A Zn atom (neighbours O at 1.86, 1.92, 2.06 and 2.08 Å; nearest metal Ga at 2.83 Å; 4.13 Å from the defect) at interstitial H (charge 0; as H on metal; nearest metals In at 2.0 Å, Ga at 2.1 Å, Ga at 2.7 Å, Ga at 2.7 Å and In at 2.8 Å) in non-crystalline InGaZnO₄ formed by cooling at 3 kelvin per picosecond was studied in r2SCAN (remark: a learned potential made the glass; the structure isn't a minimum in HSE06; this form is never the stable one in HSE06), where its s-projected atomic spin population (PAW sphere) equals 0.000 electrons, its atomic p spin population (PAW sphere) equals 0.003 electrons and its spin-up minus spin-down d occupation in the atom's PAW sphere equals 0.005 electrons. Within HSE06 on r2SCAN geometries, an In atom (neighbours O at 2.03, 2.05, 2.08 and 2.10 Å; nearest metal Zn at 3.00 Å; 5.07 Å from the defect) at an O vacancy (charge +1; the missing O was bonded to 3 Zn; nearest metals Zn at 1.9 Å, Zn at 1.9 Å, Zn at 2.5 Å, Zn at 3.0 Å and Zn at 3.0 Å) in amorphous In-Ga-Zn oxide (In:Ga:Zn = 1:1:4) (remark: a learned potential made the glass; it may ionize in a larger cell; this form is never the stable one in HSE06) is found to have a s-projected atomic spin population (PAW sphere) of 0.007 electrons, an atomic p spin population (PAW sphere) of 0.002 electrons and a spin-up minus spin-down d occupation in the atom's PAW sphere of 0.000 electrons. A Zn atom (neighbours O at 1.90, 1.97 and 1.99 Å; H at 1.70 Å; nearest metal Zn at 2.85 Å; 1.7 Å from the defect) at interstitial H (charge 0; as H on metal; nearest metals Zn at 1.6 Å, Zn at 1.7 Å, Zn at 2.8 Å, In at 2.9 Å and Zn at 3.4 Å) in amorphous InZnO_x (In/Zn = 1/3) was studied in LAK on r2SCAN geometries (remark: a learned potential made the glass; the structure isn't a minimum in HSE06; this form is never the stable one in HSE06), where its s-projected atomic spin population (PAW sphere) equals -0.004 electrons, its atomic p spin population (PAW sphere) equals 0.010 electrons and its spin-up minus spin-down d occupation in the atom's PAW sphere equals 0.032 electrons. A Zn atom (neighbours O at 1.90, 1.92 and 1.92 Å; nearest metal In at 2.73 Å; 1.96 Å from the defect) at an O vacancy (charge +1; the missing O was bonded to 2 In and 2 Zn; nearest metals Zn at 2.0 Å, In at 2.0 Å, In at 2.1 Å, Zn at 2.2 Å and Zn at 3.1 Å) in amorphous oxide with a metal composition of In:Ga:Zn = 5:1:6 was studied in HSE06 on r2SCAN geometries (remark: a learned potential made the glass; it may ionize in a larger cell; this form is never the stable one in HSE06), where its s-projected atomic spin population (PAW sphere) equals 0.038 electrons, its atomic p spin population (PAW sphere) equals 0.049 electrons and its spin-up minus spin-down d occupation in the atom's PAW sphere equals 0.009 electrons. An O atom (neighbours Ga at 2.02 Å (which has 5 O), Zn at 2.05 Å (4 O), In at 2.14 Å (6 O), Zn at 2.15 Å (5 O); 2.64 Å from the defect) at interstitial H (charge 0; as H on metal; nearest metals Zn at 1.8 Å, Ga at 2.2 Å, In at 3.2 Å, In at 3.3 Å and Ga at 3.3 Å) in amorphous oxide with a metal composition of In:Ga:Zn = 1:2:1 was studied in LAK on r2SCAN geometries (remark: a learned potential made the glass; the structure isn't a minimum in HSE06; this form is never the stable one in HSE06), where its s-projected atomic spin population (PAW sphere) equals 0.002 electrons and its atomic p spin population (PAW sphere) equals 0.059 electrons. Within r2SCAN, an In atom (neighbours O at 2.08, 2.09, 2.14 and 2.31 Å; H at 2.07 Å; nearest metal Ga at 2.95 Å; 1.93 Å from the defect) at an O vacancy holding one H (charge 0; as H on metal; the missing O was bonded to 1 In and 2 Ga; nearest metals Ga at 1.9 Å, In at 1.9 Å, Ga at 2.1 Å, Ga at 3.1 Å and Ga at 3.6 Å) in amorphous In-Ga-Zn oxide (In:Ga:Zn = 2:3:1) (remark: a learned potential made the glass; this form is never the stable one in HSE06) is found to have a s-projected atomic spin population (PAW sphere) of 0.043 electrons, an atomic p spin population (PAW sphere) of 0.026 electrons and a spin-up minus spin-down d occupation in the atom's PAW sphere of 0.007 electrons. Within r2SCAN, an In atom (neighbours O at 2.05, 2.13, 2.13, 2.22 and 2.29 Å; nearest metal Ga at 3.27 Å; 2.25 Å from the defect) at an O vacancy (charge +1; the missing O was bonded to 4 In; nearest metals In at 2.2 Å, In at 2.3 Å, In at 2.3 Å, In at 2.4 Å and In at 3.6 Å) in amorphous InGaO_x (In/Ga = 3/1) (remark: a learned potential made the glass; it may ionize in a larger cell; this form is never the stable one in HSE06) is found to have a s-projected atomic spin population (PAW sphere) of 0.018 electrons, an atomic p spin population (PAW sphere) of 0.013 electrons and a spin-up minus spin-down d occupation in the atom's PAW sphere of 0.006 electrons. An In atom (neighbours O at 2.14, 2.18, 2.27, 2.28, 2.31 and 2.33 Å; nearest metal In at 3.15 Å; 4.12 Å from the defect) at an O vacancy (charge +1; the missing O was bonded to 4 In; nearest metals In at 2.0 Å, In at 2.0 Å, In at 2.3 Å, In at 3.6 Å and In at 3.7 Å) in amorphous oxide with a metal composition of In:Ga:Zn = 5:1:3 was studied in r2SCAN (remark: a learned potential made the glass; it may ionize in a larger cell; this form is never the stable one in HSE06), where its s-projected atomic spin population (PAW sphere) equals 0.004 electrons, its atomic p spin population (PAW sphere) equals 0.000 electrons and its spin-up minus spin-down d occupation in the atom's PAW sphere equals 0.001 electrons. A Zn atom (neighbours O at 1.93, 1.97, 2.01, 2.18 and 2.37 Å; nearest metal Ga at 2.95 Å; 4.99 Å from the defect) at an O vacancy holding one H (charge 0; as H on metal; the missing O was bonded to 2 Ga and 1 Zn; nearest metals Ga at 1.9 Å, Ga at 2.0 Å, Zn at 2.3 Å, Ga at 3.2 Å and Ga at 3.3 Å) in amorphous GaZnO_x (Ga/Zn = 5/1) was studied in HSE06 on r2SCAN geometries (remark: a learned potential made the glass; it may ionize in a larger cell; this form is never the stable one in HSE06), where its s-projected atomic spin population (PAW sphere) equals 0.005 electrons, its atomic p spin population (PAW sphere) equals 0.003 electrons and its spin-up minus spin-down d occupation in the atom's PAW sphere equals 0.001 electrons. Within r2SCAN, an In atom (neighbours O at 2.10, 2.11, 2.13, 2.32 and 2.53 Å; nearest metal Zn at 3.10 Å; 2.11 Å from the defect) at an O vacancy (charge +1; the missing O was bonded to 1 In and 2 Zn; nearest metals Zn at 1.7 Å, Zn at 1.9 Å, In at 2.1 Å, Zn at 3.4 Å and Zn at 3.5 Å) in amorphous In-Zn oxide (In:Zn = 1:1) (remark: a learned potential made the glass; this form is never the stable one in HSE06) is found to have a s-projected atomic spin population (PAW sphere) of 0.010 electrons, an atomic p spin population (PAW sphere) of 0.020 electrons and a spin-up minus spin-down d occupation in the atom's PAW sphere of 0.008 electrons. A Zn atom (neighbours O at 1.95, 1.98, 2.01 and 2.06 Å; H at 1.81 Å; nearest metal Ga at 2.89 Å; 1.81 Å from the defect) at interstitial H (charge 0; as H on metal; nearest metals Zn at 1.8 Å, Zn at 2.3 Å, Zn at 2.4 Å, Ga at 2.7 Å and Ga at 2.8 Å) in amorphous GaZnO_x (Ga/Zn = 1/2) was studied in LAK on r2SCAN geometries (remark: a learned potential made the glass; the structure isn't a minimum in HSE06; this form is never the stable one in HSE06), where its s-projected atomic spin population (PAW sphere) equals -0.007 electrons, its atomic p spin population (PAW sphere) equals 0.002 electrons and its spin-up minus spin-down d occupation in the atom's PAW sphere equals 0.049 electrons. Within HSE06 on r2SCAN geometries, a Ga atom (neighbours O at 1.80, 1.89 and 1.90 Å; nearest metal Zn at 2.66 Å; 1.83 Å from the defect) with the most spin in its sphere at an O vacancy holding one H (charge 0; as H on metal; the missing O was bonded to 1 Ga and 3 Zn; nearest metals Zn at 1.7 Å, Ga at 1.8 Å, Zn at 2.0 Å, In at 3.2 Å and Ga at 3.5 Å) in amorphous oxide with a metal composition of In:Ga:Zn = 3:2:1 (remark: a learned potential made the glass; this form is never the stable one in HSE06) is found to have a s-projected atomic spin population (PAW sphere) of 0.091 electrons, an atomic p spin population (PAW sphere) of 0.119 electrons and a spin-up minus spin-down d occupation in the atom's PAW sphere of 0.012 electrons. An O atom (neighbours Ga at 1.87 Å (which has 3 O), In at 2.17 Å (6 O), In at 2.21 Å (6 O); 2.49 Å from the defect) at an O vacancy (charge +1; the missing O was bonded to 1 In and 2 Ga; nearest metals Ga at 1.8 Å, Ga at 2.0 Å, In at 2.3 Å, In at 3.3 Å and Ga at 3.5 Å) in amorphous InGaO_x (In/Ga = 1/2) was studied in LAK on r2SCAN geometries (remark: a learned potential made the glass; it may ionize in a larger cell; this form is never the stable one in HSE06), where its s-projected atomic spin population (PAW sphere) equals 0.010 electrons and its atomic p spin population (PAW sphere) equals 0.074 electrons. Within r2SCAN, a Ga atom (neighbours O at 1.85, 1.86, 1.90 and 1.92 Å; H at 2.06 Å; nearest metal Ga at 3.00 Å; 2.06 Å from the defect) at an O vacancy holding two H (charge +1; as two H on metals; the missing O was bonded to 1 In and 3 Ga; nearest metals Ga at 2.1 Å, Ga at 2.3 Å, In at 2.3 Å, Ga at 2.9 Å and In at 3.6 Å) in amorphous InGaO_x (In/Ga = 1/5) (remark: a learned potential made the glass; the structure isn't a minimum in HSE06; this form is never the stable one in HSE06) is found to have a s-projected atomic spin population (PAW sphere) of -0.007 electrons, an atomic p spin population (PAW sphere) of 0.003 electrons and a spin-up minus spin-down d occupation in the atom's PAW sphere of 0.016 electrons. An In atom (neighbours O at 2.08, 2.14, 2.15, 2.16, 2.19 and 2.54 Å; nearest metal In at 3.07 Å; 5.44 Å from the defect) at an O vacancy (charge +1; the missing O was bonded to 4 In; nearest metals In at 2.0 Å, In at 2.3 Å, In at 2.4 Å, In at 2.8 Å and Zn at 3.7 Å) in amorphous InZnO_x (In/Zn = 2/1) was studied in r2SCAN (remark: a learned potential made the glass; the structure isn't a minimum in HSE06; it may ionize in a larger cell; this form is never the stable one in HSE06), where its s-projected atomic spin population (PAW sphere) equals 0.002 electrons, its atomic p spin population (PAW sphere) equals 0.001 electrons and its spin-up minus spin-down d occupation in the atom's PAW sphere equals 0.001 electrons. Within r2SCAN, an O atom (neighbours Ga at 1.84 Å (which has 3 O), In at 2.09 Å (5 O), In at 2.27 Å (6 O); 2.98 Å from the defect) at an O vacancy (charge +1; the missing O was bonded to 2 Ga and 1 Zn; nearest metals Ga at 1.8 Å, Ga at 1.9 Å, Zn at 2.1 Å, Ga at 3.2 Å and In at 3.5 Å) in amorphous In-Ga-Zn oxide (In:Ga:Zn = 10:1:1) (remark: a learned potential made the glass; it may ionize in a larger cell; this form is never the stable one in HSE06) is found to have a s-projected atomic spin population (PAW sphere) of 0.005 electrons and an atomic p spin population (PAW sphere) of 0.059 electrons. Within r2SCAN, a Zn atom (neighbours O at 1.92, 1.93, 1.96 and 2.08 Å; nearest metal Zn at 2.78 Å; 3.02 Å from the defect) at interstitial H (charge 0; as H on metal; nearest metals In at 2.2 Å, Ga at 2.7 Å, Ga at 2.9 Å, Zn at 3.0 Å and Zn at 3.0 Å) in amorphous oxide with a metal composition of In:Ga:Zn = 1:3:2 (remark: a learned potential made the glass; this form is never the stable one in HSE06) is found to have a s-projected atomic spin population (PAW sphere) of -0.001 electrons, an atomic p spin population (PAW sphere) of -0.001 electrons and a spin-up minus spin-down d occupation in the atom's PAW sphere of 0.000 electrons. Within HSE06 on r2SCAN geometries, a Zn atom (neighbours O at 1.92, 1.99 and 2.06 Å; nearest metal Zn at 2.99 Å; 1.9 Å from the defect) at an O vacancy (charge +1; the missing O was bonded to 4 Zn; nearest metals Zn at 1.8 Å, Zn at 1.9 Å, Zn at 2.0 Å, Zn at 2.5 Å and Zn at 3.2 Å) in amorphous InZnO_x (In/Zn = 1/5) (remark: a learned potential made the glass; this form is never the stable one in HSE06) is found to have a s-projected atomic spin population (PAW sphere) of 0.030 electrons, an atomic p spin population (PAW sphere) of 0.036 electrons and a spin-up minus spin-down d occupation in the atom's PAW sphere of 0.009 electrons. Within LAK on r2SCAN geometries, a Zn atom (neighbours O at 1.91, 1.92 and 2.10 Å; nearest metal Zn at 2.78 Å; 1.91 Å from the defect) at an O vacancy (charge +1; the missing O was bonded to 1 In and 2 Zn; nearest metals Zn at 1.9 Å, Zn at 1.9 Å, In at 2.1 Å, Zn at 3.3 Å and Zn at 3.4 Å) in amorphous In-Zn oxide (In:Zn = 1:2) (remark: a learned potential made the glass; this form is never the stable one in HSE06) is found to have a s-projected atomic spin population (PAW sphere) of 0.027 electrons, an atomic p spin population (PAW sphere) of 0.034 electrons and a spin-up minus spin-down d occupation in the atom's PAW sphere of 0.005 electrons. A Ga atom (neighbours O at 1.82, 1.87 and 1.91 Å; nearest metal Zn at 2.61 Å; 3.89 Å from the defect) with the most spin in its sphere at an O vacancy holding one H (charge 0; as H on metal; the missing O was bonded to 1 In, 1 Ga and 2 Zn; nearest metals Zn at 1.7 Å, Zn at 1.9 Å, Ga at 2.2 Å, In at 2.4 Å and Ga at 3.5 Å) in amorphous oxide with a metal composition of In:Ga:Zn = 1:4:1 was studied in LAK on r2SCAN geometries (remark: a learned potential made the glass; this form is never the stable one in HSE06), where its s-projected atomic spin population (PAW sphere) equals 0.092 electrons, its atomic p spin population (PAW sphere) equals 0.099 electrons and its spin-up minus spin-down d occupation in the atom's PAW sphere equals 0.016 electrons. An In atom (neighbours O at 2.12, 2.12, 2.34 and 2.35 Å; H at 2.42 Å; nearest metal Zn at 2.84 Å; 1.94 Å from the defect) with the most spin in its sphere at an O vacancy holding one H (charge 0; as H on metal; the missing O was bonded to 1 In and 3 Zn; nearest metals Zn at 1.7 Å, In at 1.9 Å, Zn at 2.1 Å, Zn at 2.6 Å and Zn at 3.5 Å) in amorphous oxide with a metal composition of In:Ga:Zn = 1:1:2 was studied in r2SCAN (remark: a learned potential made the glass; it may ionize in a larger cell; this form is never the stable one in HSE06), where its s-projected atomic spin population (PAW sphere) equals 0.177 electrons, its atomic p spin population (PAW sphere) equals 0.069 electrons and its spin-up minus spin-down d occupation in the atom's PAW sphere equals 0.000 electrons. Within r2SCAN, a Zn atom (neighbours O at 1.89, 1.95 and 2.00 Å; H at 1.67 Å; nearest metal Zn at 3.01 Å; 1.67 Å from the defect) at an O vacancy holding one H (charge 0; as H on metal; the missing O was bonded to 1 In, 2 Ga and 1 Zn; nearest metals Ga at 1.7 Å, Ga at 1.9 Å, Zn at 1.9 Å, In at 2.6 Å and Ga at 3.2 Å) in amorphous oxide with a metal composition of In:Ga:Zn = 1:3:6 (remark: a learned potential made the glass; this form is never the stable one in HSE06) is found to have a s-projected atomic spin population (PAW sphere) of 0.008 electrons, an atomic p spin population (PAW sphere) of 0.013 electrons and a spin-up minus spin-down d occupation in the atom's PAW sphere of 0.015 electrons. An In atom (neighbours O at 2.07, 2.10, 2.10, 2.29, 2.32 and 2.55 Å; nearest metal Ga at 3.18 Å; 4.02 Å from the defect) at an O vacancy (charge +1; the missing O was bonded to 3 Ga; nearest metals Ga at 1.8 Å, Ga at 2.0 Å, Ga at 2.5 Å, In at 3.4 Å and Ga at 3.9 Å) in amorphous InGaO_x (In/Ga = 1/1) was studied in HSE06 on r2SCAN geometries (remark: a learned potential made the glass; it may ionize in a larger cell; this form is never the stable one in HSE06), where its s-projected atomic spin population (PAW sphere) equals 0.006 electrons, its atomic p spin population (PAW sphere) equals 0.004 electrons and its spin-up minus spin-down d occupation in the atom's PAW sphere equals 0.001 electrons. An H atom (neighbours Zn at 1.78 Å (which has 4 O), In at 2.18 Å (4 O); nearest O at 2.37 and 2.42 Å) with the most spin in its sphere at an O vacancy holding two H (charge +1; as two H on metals; the missing O was bonded to 3 In and 1 Zn; nearest metals In at 2.0 Å, Zn at 2.1 Å, In at 2.3 Å, In at 2.5 Å and Zn at 3.6 Å) in amorphous oxide with a metal composition of In:Ga:Zn = 2:1:2 was studied in r2SCAN (remark: a learned potential made the glass; the structure isn't a minimum in HSE06; this form is never the stable one in HSE06), where its s-projected atomic spin population (PAW sphere) equals 0.196 electrons. Within r2SCAN, an In atom (neighbours O at 2.08, 2.11, 2.13, 2.20 and 2.34 Å; H at 2.01 Å; nearest metal Zn at 3.12 Å; 2.01 Å from the defect) at an O vacancy holding two H (charge +1; as two H on metals; the missing O was bonded to 2 In, 1 Ga and 1 Zn; nearest metals In at 2.1 Å, In at 2.1 Å, Ga at 2.3 Å, Zn at 2.8 Å and Ga at 3.3 Å) in amorphous In-Ga-Zn oxide (In:Ga:Zn = 3:1:2) (remark: a learned potential made the glass; this form is never the stable one in HSE06) is found to have a s-projected atomic spin population (PAW sphere) of -0.002 electrons, an atomic p spin population (PAW sphere) of -0.002 electrons and a spin-up minus spin-down d occupation in the atom's PAW sphere of -0.001 electrons. Within LAK on r2SCAN geometries, an O atom (neighbours Ga at 1.85 Å (which has 4 O), Ga at 1.85 Å (4 O), Ga at 1.95 Å (4 O); 2.75 Å from the defect) at an O vacancy (charge +1; the missing O was bonded to 3 Ga; nearest metals Ga at 1.8 Å, Ga at 1.9 Å, Ga at 2.7 Å, Ga at 3.4 Å and Zn at 3.4 Å) in amorphous GaZnO_x (Ga/Zn = 2/1) (remark: a learned potential made the glass; this form is never the stable one in HSE06) is found to have a s-projected atomic spin population (PAW sphere) of 0.008 electrons and an atomic p spin population (PAW sphere) of 0.042 electrons. Within r2SCAN, a Ga atom (neighbours O at 1.78, 1.83, 1.84 and 1.87 Å; nearest metal Ga at 3.00 Å; 4.94 Å from the defect) at an O vacancy holding one H (charge 0; as H on metal; the missing O was bonded to 2 Ga and 2 Zn; nearest metals Zn at 1.9 Å, Ga at 2.1 Å, Ga at 2.1 Å, Zn at 2.3 Å and Zn at 3.2 Å) in amorphous GaZnO_x (Ga/Zn = 1/1) (remark: a learned potential made the glass; this form is never the stable one in HSE06) is found to have a s-projected atomic spin population (PAW sphere) of -0.002 electrons, an atomic p spin population (PAW sphere) of -0.003 electrons and a spin-up minus spin-down d occupation in the atom's PAW sphere of 0.001 electrons. An O atom (neighbours Zn at 1.95 Å (which has 4 O), Zn at 2.00 Å (4 O), Zn at 2.02 Å (4 O), Zn at 2.11 Å (3 O); 2.23 Å from the defect) at an O vacancy (charge +1; the missing O was bonded to 4 Zn; nearest metals Zn at 1.8 Å, Zn at 2.1 Å, Zn at 2.3 Å, Zn at 2.5 Å and Zn at 3.4 Å) in amorphous GaZnO_x (Ga/Zn = 1/5) was studied in HSE06 on r2SCAN geometries (remark: a learned potential made the glass; this form is never the stable one in HSE06), where its s-projected atomic spin population (PAW sphere) equals 0.008 electrons and its atomic p spin population (PAW sphere) equals 0.036 electrons. An In atom (neighbours O at 2.12, 2.13, 2.13, 2.16 and 2.18 Å; nearest metal Zn at 3.13 Å; 4.85 Å from the defect) at an O vacancy (charge +1; the missing O was bonded to 3 In and 1 Zn; nearest metals Zn at 1.9 Å, In at 2.1 Å, In at 2.6 Å, In at 2.6 Å and In at 3.2 Å) in amorphous oxide with a metal composition of In:Ga:Zn = 2:1:3 was studied in HSE06 on r2SCAN geometries (remark: a learned potential made the glass; it may ionize in a larger cell; this form is never the stable one in HSE06), where its s-projected atomic spin population (PAW sphere) equals 0.003 electrons, its atomic p spin population (PAW sphere) equals 0.002 electrons and its spin-up minus spin-down d occupation in the atom's PAW sphere equals 0.001 electrons. Within LAK on r2SCAN geometries, a Ga atom (neighbours O at 1.84, 1.86, 1.86, 1.94 and 2.10 Å; nearest metal Ga at 2.87 Å; 4.7 Å from the defect) at an O vacancy holding one H (charge 0; as H on metal; the missing O was bonded to 3 Ga; nearest metals Ga at 1.4 Å, Ga at 1.8 Å, Ga at 2.6 Å, Ga at 3.4 Å and Ga at 3.5 Å) in amorphous Ga2O3 (remark: a learned potential made the glass; this form is never the stable one in HSE06) is found to have a s-projected atomic spin population (PAW sphere) of 0.003 electrons, an atomic p spin population (PAW sphere) of 0.004 electrons and a spin-up minus spin-down d occupation in the atom's PAW sphere of 0.001 electrons.